Simulation summary

Compound & Symmetry & Case & Method & Remark & Result \\
\hline
SnInAlSrO$_{6}$ & R3, #146 & - & LDA & - & energy of formation -2.56 eV per atom \\
ordered In$_{0.375}$Ga$_{0.625}$Sb & I$\bar{4}$m2, #119 & - & MS2 & - & energy of mixing from InSb and GaSb in the F-43m structure 18.27 meV/atom \\
Ga$_{6}$As$_{5}$Sb & P$\bar{4}$m2, #115 & using the Al$_{6}$As$_{5}$Sb cell parameters & B3PW91 & - & calculated smallest direct gap 1.217 eV \\
VLaNaO$_{4}$ & P4/nmm, #129 & under uniaxial strain of -2.25% in the [001] direction, other dimensions fixed & PBEsol & not the ground state; doubtful & lowest optical phonon at the zone centre (negative if imaginary) 70.74 cm⁻¹ \\